{"compound": "rearranged form of bare C54-TiSi2(001), after adsorbing 11.5 O per nm²", "system": "removal of one surface atom as TiO2(g), 1.57 nm² cell", "method": "r2SCAN+rVV10", "remark": "not checked against measurements; a rebuilt layer, which a real surface needn't reach; an upper bound; r2SCAN+rVV10's magnetism here may be an artefact", "energy cost of removal at the easiest site found, with any ligands abstracted from the surface [eV]": 7.95}
{"compound": "rearranged bare monoclinic ZrO2(001) after adsorption of 5.6 HF/nm²", "system": "removal of one surface atom as H2O(g), 1.07 nm^2 surface supercell", "method": "HSE06//r2SCAN+rVV10", "remark": "not checked against measurements; a rebuilt layer, which a real surface needn't reach; an upper bound", "energy cost of removal at the easiest site found, with any ligands abstracted from the surface [eV]": 0.97}
{"compound": "initially clean W(100) after adsorption of 30.0 F atoms per nm²", "system": "removal of one surface atom as WF6(g), 0.80 nm^2 surface supercell", "method": "rev-vdW-DF2//r2SCAN+rVV10", "remark": "not checked against measurements; a rebuilt layer, which a real surface needn't reach; an upper bound; r2SCAN+rVV10's magnetism here may be an artefact", "energy cost of removal at the easiest site found, with any ligands abstracted from the surface [eV]": 0.49}
{"compound": "initially clean Ir(111) after adsorption of 3.9 O atoms per nm²", "system": "removal of one surface atom as IrO3(g), 0.76 nm^2 surface supercell", "method": "RPBE//r2SCAN+rVV10", "remark": "not checked against measurements; an upper bound", "energy cost of removal at the easiest site found, with any ligands abstracted from the surface [eV]": 4.62}
{"compound": "initially bare Si(111), with adatoms and rest atoms (2×2), after adsorbing 5.9 HBr per nm²", "system": "removal of one surface atom as SiBr2(g), 1.53 nm² cell", "method": "RPBE//r2SCAN+rVV10", "remark": "not checked against measurements; a rebuilt layer, which a real surface needn't reach; an upper bound", "energy cost of removal at the easiest site found, with any ligands abstracted from the surface [eV]": 0.70}
{"compound": "initially bare In0.5Ga0.5As(110), after adsorbing 5.5 Cl per nm²", "system": "removal of one surface atom as InCl(g), 1.46 nm² cell", "method": "HSE06//r2SCAN+rVV10", "remark": "not checked against measurements; a rebuilt layer, which a real surface needn't reach; an upper bound; the alloy is an ordered stand-in", "energy cost of removal at the easiest site found, with any ligands abstracted from the surface [eV]": 1.93}
{"compound": "ZrN(100) surface carrying 9.5 adsorbed oxygen atoms per nm², with no adsorbates beforehand", "system": "removal of one surface atom as ZrO2(g), 0.84 nm^2 surface supercell", "method": "rev-vdW-DF2//r2SCAN+rVV10", "remark": "not checked against measurements; a rebuilt layer, which a real surface needn't reach; an upper bound; the slab may be too thin", "energy cost of removal at the easiest site found, with any ligands abstracted from the surface [eV]": 9.31}
{"compound": "initially bare rutile GeO2(110), after adsorbing 8.4 HCl per nm²", "system": "removal of one surface atom as H2O(g), 1.07 nm² cell", "method": "r2SCAN+rVV10", "remark": "not checked against measurements; an upper bound; sensitive to the slab's thickness", "energy cost of removal at the easiest site found, with any ligands abstracted from the surface [eV]": 1.14}
{"compound": "CoSi2(111) (Si/Co/Si trilayer termination) + 12.8 O/nm² (adsorbed on the bare surface)", "system": "removal of one surface atom as SiO(g), 1.10 nm^2 surface supercell", "method": "RPBE//r2SCAN+rVV10", "remark": "not checked against measurements; a rebuilt layer, which a real surface needn't reach; an upper bound", "energy cost of removal at the easiest site found, with any ligands abstracted from the surface [eV]": 4.25}
{"compound": "AlN(10-10), with one F on each top Al and one H on each top N, after replacing 2.2 N per nm² by 3 F each", "system": "removal of one surface atom as AlF3(g), 0.93 nm² cell", "method": "HSE06//r2SCAN+rVV10", "remark": "not checked against measurements; a rebuilt layer, which a real surface needn't reach; an upper bound", "energy cost of removal at the easiest site found, with any ligands abstracted from the surface [eV]": 2.16}
{"compound": "O adsorbed at 1.6 per nm² on Cl-terminated Ge(111) (one Cl on each top Ge)", "system": "removal of one surface atom as GeO(g), 1.25 nm^2 surface supercell", "method": "rev-vdW-DF2//r2SCAN+rVV10", "remark": "not checked against measurements; a rebuilt layer, which a real surface needn't reach; an upper bound", "energy cost of removal at the easiest site found, with any ligands abstracted from the surface [eV]": 2.17}
{"compound": "β-Si3N4(10-10) surface bearing 4.5 NH2 and 4.5 NH per nm², with 6.0 HCl per nm² adsorbed", "system": "removal of one surface atom as SiCl4(g), 1.32 nm^2 surface supercell", "method": "r2SCAN+rVV10", "remark": "not checked against measurements; an upper bound", "energy cost of removal at the easiest site found, with any ligands abstracted from the surface [eV]": 3.21}